{"compound": "Mg6Ga5N", "space_group": "R-3c", "system": "neutral Ga-on-Mg antisite, 24-atom cell, from the pure elements", "method": "GAM", "remark": "doubtful: it includes the strain energy of another functional's geometry", "E_f [eV]": 0.39}
{"compound": "orthorhombic Ba₄BiTeO", "space_group": "Cmcm", "system": "neutral V_{Ba} (13-fold site), 28-atom cell, from the pure elements", "method": "DFT-PBEsol", "remark": "doubtful: it relaxed to a cell whose proportions differ from the given one's by over 8%", "E_f [eV]": 0.84}
{"compound": "Y8NSe3S3", "space_group": "R-3m", "system": "neutral S-on-Se antisite, 30-atom cell, from the pure elements", "method": "DFT-PBEsol", "E_f [eV]": -0.56}
{"compound": "cubic CaLaPt₄", "space_group": "F4̄3m", "system": "neutral Ca_{La}, 24-atom cell, from the pure elements", "method": "r2SCAN+SOC", "E_f [eV]": 0.59}
{"compound": "ZrWMo2S8", "space_group": "P3m1", "system": "neutral S vacancy (site 4 of 8), 36-atom cell, from the pure elements", "method": "PET-OMAD-S (machine-learned potential)", "remark": "doubtful: it includes the strain energy of another functional's geometry", "E_f [eV]": 3.18}
{"compound": "C15 LuRh₂", "system": "neutral V_{Lu}, 24-atom cell, Lu-rich", "method": "hybrid DFT (HSE06)", "remark": "doubtful: it includes the strain energy of another functional's geometry", "E_f [eV]": 3.02}
{"compound": "tetragonal Hf₃Fe₂In", "space_group": "P4/mmm", "system": "neutral Hfᵢ, 24-atom cell, from the pure elements", "method": "DFT (r2SCAN)", "remark": "doubtful: it includes the strain energy of another functional's geometry", "E_f [eV]": 7.57}
{"compound": "Na3Ca3InP4", "space_group": "P63mc", "system": "neutral P vacancy (4-fold site), 44-atom cell, from the pure elements", "method": "optB88-vdW", "remark": "doubtful: it includes the strain energy of another functional's geometry", "E_f [eV]": 3.10}
{"compound": "monoclinic Pb₅HgTe₆", "space_group": "C2/m", "system": "neutral V_{Te} (site 2 of 2), 36-atom cell, from the pure elements", "method": "mBEEF", "remark": "doubtful: it includes the strain energy of another functional's geometry", "E_f [eV]": 0.95}
{"compound": "ZrCu6Ga6", "space_group": "C2/m", "system": "neutral Ga vacancy (site 1 of 3), 26-atom cell, from the pure elements", "method": "hybrid DFT (HSE06)", "remark": "doubtful: it includes the strain energy of another functional's geometry", "E_f [eV]": 1.89}
{"compound": "monoclinic ordered Sn₀.₀₆₂₅Ge₀.₇₅Si₀.₁₈₇₅", "space_group": "Pm", "system": "neutral V_{Si} (site 1 of 3), 32-atom cell, from the pure elements", "method": "PET-OMat-S (machine-learned potential)", "E_f [eV]": 2.21}
{"compound": "ScPtGa", "space_group": "P-6m2", "system": "neutral Ga-on-Pt antisite, 36-atom cell, from the pure elements", "method": "DFT-PBEsol", "E_f [eV]": 0.83}
{"compound": "Y4RuPt3", "space_group": "P4/mmm", "system": "neutral Pt vacancy (site 1 of 2), 32-atom cell, from the pure elements", "method": "hybrid DFT (HSE06)", "remark": "doubtful: it includes the strain energy of another functional's geometry", "E_f [eV]": 2.34}
{"compound": "tetragonal Rh₄PtAl₅", "space_group": "P4/mmm", "system": "neutral V_{Rh} (site 1 of 2), 40-atom cell, from the pure elements", "method": "hybrid DFT (HSE06)", "remark": "doubtful: it includes the strain energy of another functional's geometry", "E_f [eV]": 2.73}
{"compound": "orthorhombic Ga₃AlNAs₃", "space_group": "Pmm2", "system": "neutral Ga_{Al}, 32-atom cell, from the pure elements", "method": "hybrid DFT (HSE06)", "remark": "doubtful: it includes the strain energy of another functional's geometry", "E_f [eV]": 0.95}
{"compound": "monoclinic ordered In₀.₈₇₅Ga₀.₁₂₅P₀.₈₇₅As₀.₁₂₅", "space_group": "Pm", "system": "neutral V_{In} (site 6 of 7), 32-atom cell, from the pure elements", "method": "hybrid DFT (HSE06)", "remark": "doubtful: it includes the strain energy of another functional's geometry", "E_f [eV]": 5.29}